ωB97M-V//ωB97X-D3(BJ) gives the gas-phase ion-pair formation e⁻ + HNEtMe → NEtMe⁺ (rearranged) + H⁻ + e⁻ (parent molecule: ethylmethylamine) (remark: not checked against measurements) a thermochemical threshold energy at 0 K of 8.34 eV.
ωB97M-V//ωB97X-D3(BJ) predicts that the gas-phase dissociative electron attachment e⁻ + TiF4(AsH3) → TiF3(AsH3) + F⁻ (remark: not checked against measurements) has a thermochemical threshold energy at 0 K of 2.05 eV.
PBE0-D3(BJ)//ωB97X-D3(BJ) predicts that the gas-phase dissociative ionization e⁻ + RuCpMe(CO)2 → RuCpMe(CO)⁺ + CO + 2 e⁻ (remark: not checked against measurements) has a thermochemical threshold energy at 0 K of 9.44 eV.
CCSD(T)//ωB97X-D3(BJ) predicts that the gas-phase dissociative electron attachment e⁻ + HfCl(NMe2) → Hf(NMe2) + Cl⁻ (remark: not checked against measurements; the spin-orbit correction may lower a closed shell slightly too much) has a thermochemical threshold energy at 0 K of 1.75 eV.
r²SCAN-D4//ωB97X-D3(BJ) predicts that the gas-phase ion-pair formation e⁻ + Sn(NEtMe)3 → Sn(NEtMe)2⁻ + NEtMe⁺ (rearranged) + e⁻ (remark: not checked against measurements) has a thermochemical threshold energy at 0 K of 5.58 eV.
B2GP-PLYP-D3(BJ)//ωB97X-D3(BJ) gives the gas-phase dissociative ionization e⁻ + GaMe2Ph → GaMePh⁺ + CH3 + 2 e⁻ (remark: not checked against measurements) a thermochemical threshold energy at 0 K of 9.00 eV.
B2GP-PLYP-D3(BJ)//ωB97X-D3(BJ) predicts that the electron-induced dipolar dissociation of gaseous GeI₄ into I⁻ and GeI₃⁺ (remark: not checked against measurements) has a thermochemical threshold energy at 0 K of 6.94 eV.
ωB97M-V//ωB97X-D3(BJ) gives the gas-phase dissociative electron attachment e⁻ + MoOBr4 → MoBr4 + O⁻ (remark: not checked against measurements; unsure, as CCSD(T) disagrees) a thermochemical threshold energy at 0 K of 2.77 eV.
B2GP-PLYP-D3(BJ)//ωB97X-D3(BJ) gives the gas-phase dissociative electron attachment e⁻ + InF3(NCMe) → InF2(NCMe)⁻ (as loosely held pieces) + F (NCMe: acetonitrile) (remark: not checked against measurements) a thermochemical threshold energy at 0 K of 1.57 eV.
r²SCAN-D4//ωB97X-D3(BJ) predicts that the gas-phase dipolar dissociation e⁻ + W(CO)₂(N₂) → W(CO)₂⁻ + N₂⁺ + e⁻ (remark: not checked against measurements) has a thermochemical threshold energy at 0 K of 15.54 eV.
r²SCAN-D4//ωB97X-D3(BJ) predicts that the electron-induced dipolar dissociation of gaseous WOCl₄(OH₂) into O⁻ and WCl₄(OH₂)⁺ (remark: not checked against measurements) has a thermochemical threshold energy at 0 K of 12.32 eV.
r²SCAN-D4//ωB97X-D3(BJ) gives the gas-phase ion-pair formation e⁻ + FeF(CO)4 → Fe(CO)4⁺ + F⁻ + e⁻ (remark: not checked against measurements; a ground state's spin is unsure) a thermochemical threshold energy at 0 K of 8.21 eV.